ordered Mg<sub>0.25</sub>Zn<sub>0.75</sub>Se (P-43m), point defect Er<sub>Mg</sub>, ordered alloy, chemical potentials referenced to the elemental phases
functional: HSE
remark: the guest's 4f shell is frozen; not checked against measurements
formation energy with the Fermi level at midgap: -0.86 eV
defect charge state q (E<sub>F</sub> at midgap): 1 e
ΔE<sub>f</sub>(q = +1) with the Fermi energy at the VBM: -2.18 eV

GaN, point defect W<sub>i</sub>, charge +2, spin 1, about Cs symmetry, nucleus: Ga with 4 N at 1.93 to 2.00 Å, 4.54 Å from the atom with the most spin
functional: HSE
remark: the isotropic part lacks core polarization
⁶⁹Ga principal hyperfine coupling constant (smallest in magnitude): 39.8 MHz
gallium-69 hyperfine parameter along the principal axis of second-strongest coupling: 39.9 MHz
⁶⁹Ga A-tensor eigenvalue of largest magnitude: 47.9 MHz

TS4 of Ti-O bond breaking in Ti(OH)<sub>3</sub>-OTi(OH)<sub>3</sub> (TiO<sub>2</sub> cluster model) by H<sub>3</sub>PO<sub>4</sub> in water, 1 further explicit water, etchant at 1 mol/L, a path on which the metal first binds the new group; at this point: Ti-O breaks
functional: B3LYP-D4/C-PCM
Ti–O(leaving group) distance: 2.753 Å
imaginary frequency (absolute value): 74 cm⁻¹

amorphous phase of Zr<sub>2</sub>Al<sub>2</sub>O<sub>7</sub>, reaction Zr-O + H2 → Zr-H + H-O of one molecule with one Zr-O bond, one typical reaction site, bond length 2.21 Å, first shell of the attacked Zr: 7 O, of the leaving O: 2 Al and 1 Zr at 97° and 139° to the bond
functional: PBE0-D3(BJ) on r2SCAN+rVV10 geometries
remark: a learned potential made the glass
calculated E<sub>g</sub>(Γ) before the molecule arrives: 6.20 eV
calculated supercell band gap at Γ with the unreacted molecule nearby: 6.25 eV

reaction IrCp(CO)2* → Ir(cyclo[CCHCHCHCH])(CO)2* + H* on Ir(211) precovered with 7.7 CO per nm², slab area 1.82 × 10⁻¹⁴ cm² per cell
functional: optB88-vdW//rev-vdW-DF2
remark: the same calculation in rev-vdW-DF2 missed its lab check on clean surfaces' barriers; an adsorbate's ring lies on the surface, and has nearly left its metal; an adsorbed state may be short-lived
transition-state energy relative to the adsorbed reactant: 0.88 eV

non-crystalline In–Ga–Zn oxide with [In]:[Ga]:[Zn] = 3:2:1, O atom (bonded to 2 In and 1 Ga; to 2 In and 2 Ga without the defect; 3.78 Å from the defect) at an O vacancy holding one H (charge -1; as H on metal; the missing O was bonded to 1 In, 2 Ga and 1 Zn; nearest metals Ga at 1.8 Å, Ga at 2.2 Å, In at 2.5 Å, Ga at 3.0 Å and Zn at 3.2 Å)
functional: LAK on r2SCAN geometries
remark: such values missed their lab check; a learned potential made the glass; it may ionize in a larger cell; metals trap two of the electrons, and in HSE06 such forms are almost never as stable as charge +1; includes a lasting rearrangement of the glass
C_Q(¹⁷O): 4.52 MHz

low-density amorphous form of SiO<sub>2</sub>, reaction Si-O + H2 → Si-H + H-O of one molecule with one Si-O bond, host alone without the guest molecule, one representative 1.61 Å bond in a 125° Si–O–Si linkage, with 4 O ligands on the Si to be attacked and 2 Si on the leaving O
functional: r2SCAN+rVV10
remark: the glass is a bond-switching model
net Bader charge of the silicon atom under attack: 3.26 e
net Bader charge on the departing O: -1.63 e

gas-phase reaction Hf(CH3O)3Cp + HOSiH2OSiH2OH → Hf(OSiH2OSiH2OH)(CH3O)2Cp + CH3OH, path: direct proton transfer from the second OH; second reactant: a molecular model of a pair of neighbouring silanols; surface modeled: silica
functional: transition-state theory with Eckart tunneling on ωB97M-V//ωB97X-D3(BJ)
remark: not checked against measurements; overstated, as the saddle lies below the reactants
base-10 logarithm of the high-pressure-limit probability of reaction per collision at 100 °C: -1.5

P-4m2 GaAlAs<sub>2</sub> with 3.4×10²⁰ Si atoms/cm³ occupying 1.56% of the As positions, long-range-ordered alloy, regularly spaced neutral dopants, constrained to the pristine r2SCAN cell, no SO coupling
functional: TASK on r2SCAN geometries
remark: not checked against measurements
E<sub>VBM</sub> − E<sub>F</sub>: 0.120 eV
energy difference between the conduction band edge and the Fermi level (E<sub>c</sub> − E<sub>F</sub>): 2.048 eV

an extra Ti atom in hydrogenated amorphous silicon carbonitride (SiCN:H) with 39% H, mean over cells' lowest sites
functional: r²SCAN
remark: not checked against measurements; the glass is a bond-switching model; inside a band
E(3+/2+) - E<sub>VBM</sub>: -0.47 eV

a-SiOₓ (x = 1.5, Si<sub>44</sub>O<sub>66</sub> model), reaction Si-O + H2 → Si-H + H-O of one molecule with one Si-O bond, at one 1.65 Å bond picked for a low product, with the attacked Si bonded to 2 O and 2 Si, and the leaving O to 2 Si at an angle of 153° to the bond
functional: PBE0-D3(BJ) on r2SCAN+rVV10 geometries
remark: the glass is a bond-switching model
calculated E<sub>g</sub>(Γ) before the molecule arrives: 4.65 eV
calculated supercell band gap at Γ with the unreacted molecule nearby: 4.63 eV
calculated electronic gap of the cell at k = 0 in the transition state (TS): 4.25 eV
calculated band gap E<sub>g</sub> of the simulation cell (Γ point, product): 4.70 eV

MoO<sub>2</sub>Br<sub>2</sub>(a) → MoO<sub>2</sub>Br(a) + Br(a) on the Mo(321) surface with a preadsorbed boron density of 16.2 atoms/nm², slab area 1.11 × 10⁻¹⁴ cm² per cell
functional: harmonic transition-state theory on rev-vdW-DF2
remark: this method missed its lab check on clean surfaces' barriers; the search may have missed a lower arrangement of the layer; may be too fast, as any rise to the separated fragments isn't counted
log₁₀ of the surface reaction probability per collision from the gas phase at 300 °C: 0.0

(000-1)-oriented 4H-SiC in which every outermost carbon atom carries one hydrogen atom, etch step (*Si)3CH + H(g) → (*Si)2CH2 + *Si• (H• breaking the C-Si back bond, from the C side), simulation box with 0.98 nm² in-plane area
functional: rev-vdW-DF2//r2SCAN+rVV10
remark: not checked against measurements; on the hexagonally stacked one of this polytype's two terraces
reactant adsorption energy (negative if bound): -0.09 eV
ΔE (separated reactants → product): 0.22 eV

β-Si<sub>3</sub>N<sub>4</sub>, point defect Pb<sub>Si</sub>, charge -1, spin 1/2, about Cs symmetry, nucleus: Si with 4 N at 1.70 to 1.73 Å, 5.89 Å from the atom with the most spin, mean of 2 alike
functional: DD-PBE0 on HSE06 geometries
remark: this charge is never the stable one; the isotropic part lacks core polarization
A<sub>iso</sub>(²⁹Si): -9.37 MHz
b(²⁹Si) (A∥ = a + 2b): -0.47 MHz

reactant-side complex (gas-phase insertion, SiCl(CH<sub>3</sub>)<sub>3</sub> + SiHCl → CH<sub>3</sub>SiHClSiCl(CH<sub>3</sub>)CH<sub>3</sub>), spin multiplicity 1
functional: ωB97M-V//ωB97X-D3(BJ)
remark: not checked against measurements
H − H(separated reactants) at 298 K: -34.4 kJ/mol

In<sub>2</sub>O<sub>3</sub> (amorphous), O atom (bonded to 3 In at 2.10 to 2.17 Å), pristine structure from quench run 7
functional: r2SCAN with semicore states
remark: such values missed their lab check; a learned potential made the glass
C_Q(¹⁷O): 1.89 MHz